Calculated properties

- ordered Mg₀.₅Zn₀.₅O [Cm], at a pressure of 4 GPa: r2SCAN distance from Mg to its farthest first-shell neighbor 1.953 Å, dilatation ΔV/V -2.688 %
- ordered Mg₀.₂Cd₀.₈O [Cm], at a pressure of 10 GPa: PBEsol distance from Mg to its farthest first-shell neighbor 1.940 Å, dilatation ΔV/V -7.606 %
- ordered Mg₀.₂₅Cd₀.₅Zn₀.₂₅O [Cm], -2.25% [100] uniaxial strain: PBEsol distance from Mg to its farthest first-shell neighbor 2.042 Å, average strain perpendicular to the loading direction 0.924 %
- intermetallic MgMo₄Al [C2/m], biaxial ε∥ = +2.4%, (001) plane: r2SCAN distance from Mg to its farthest first-shell neighbor 3.335 Å, lattice strain perpendicular to the (001) planes -2.197 %
- intermetallic MgPb [Pmma], biaxial ε∥ = +3%, (001) plane: PBEsol distance from Mg to its farthest first-shell neighbor 3.788 Å, lattice strain perpendicular to the (001) planes -3.712 %
- MgGeO₃ (magnesium metagermanate) [C2/m], biaxial ε∥ = +1%, (001) plane: PBEsol distance from Mg to its farthest first-shell neighbor 2.171 Å, lattice strain perpendicular to the (001) planes -0.403 %
- orthorhombic magnesium silicon nitride: PBE distance from Mg to its farthest first-shell neighbor 2.135 Å
- ordered Mg₀.₂₅Zn₀.₇₅O [Pmm2]: PBEsol distance from Mg to its farthest first-shell neighbor 1.971 Å
- Mg₁₀AlAs (magnesium aluminum arsenide) [Amm2], +2.4% [010] uniaxial strain: PBEsol distance from Mg to its farthest first-shell neighbor 3.274 Å, average strain perpendicular to the loading direction -0.712 %
- kotoite-type Mg₃B₂O₆: PBEsol distance from Mg to its farthest first-shell neighbor 2.156 Å